Formula  Space group  System  Functional  Remark  Substitution energy [eV]
trigonal Ca₂MgAg₃  P3̄m1  point defect Hf_Ca (site 2 of 3), 1 out of 12  DFT-PBEsol  -  0.7
hexagonal ScHfZr₆  P6̄m2  point defect Ta_Zr (site 1 of 2), 1 out of 18  PET-OMat-S (machine-learned potential)  -  0.6
tetragonal Ge₃N₄  I4₁/amd  point defect Co_Ge (4-fold site), 1 out of 12  DFT-PBEsol  doubtful  3.1
trigonal ordered GaP₀.₅Sb₀.₅  P3m1  point defect S_Sb (site 2 of 2), 1 out of 8  TM  doubtful: it includes the strain energy of another functional's geometry  -0.5